Calculated properties

[HSE06] rhombohedral Al4C3, +3% uniaxial deformation along [11-20]: calculated lowest direct bandgap = 2.848 eV
[PBEsol] tetragonal intermetallic SrMg2Lu [P4/mmm]: incompressibility = 31 GPa
[PET-OMat-S (machine-learned potential)] tetragonal CuAg2GeS4 [I-4]: volume = 21.2 Å³ per atom
[DD-r2SCANH] Ta3NbN4O4 [Cm]: calculated band gap E_g = 3.34 eV
[r²SCAN] monoclinic ordered Pb2SnSe0.5S0.5Te2 [Cm] (remark: doubtful): orientationally averaged effective hole mass (harmonic average) = 0.139 m_e
[AM05] CaPt2GaSi [I4mm]: heat of formation = -0.87 eV/atom
[MACE-MPA-0 (machine-learned potential)] Au3Cu5 [Cmmm], -1.2% biaxial strain in the (001) plane: volume = 14.3 Å³ per atom
[HSE06] tetragonal intermetallic Pt3Ni2Au [P4/mmm], under 2.5 GPa pressure (remark: doubtful): lowest q = 0 optical phonon frequency ν_opt (minus sign if imaginary) = -302.1 cm^-1
[r²SCAN] BaLaS2 [C2/m]: lattice parameter a = 7.434 angstrom, b-axis length = 4.296 angstrom, c lattice constant = 7.609 angstrom, calculated density = 4.921 g cm⁻³, average nearest-neighbour interatomic distance = 3.014 angstrom, average distance between S and its 6 nearest neighbours = 3.066 angstrom
[PET-MAD-S 1.6 (machine-learned potential)] tetragonal GaBaSiF [P4/nmm]: elastic stiffness c44 = 28.28 GPa, VRH Poisson's ratio = 0.308, isotropic aggregate V_P = 4.133 km/s, speed of sound (shear waves, polycrystal) = 2.179 km/s, Debye characteristic temperature from elastic data = 259.3 K
[r²SCAN] ErInCu4 [F-43m], on the lattice of ErAuCu4: mean density of states in a window of roughly ±0.2 eV centred on E_F = 0.396 states/eV per atom, spin polarization ratio near the Fermi energy = -76.36 %, maximum site-projected spin moment = 2.912 μB
[PBEsol] Cd2SnSeS3 [Cm]: total (electronic + ionic) dielectric constant = 9.7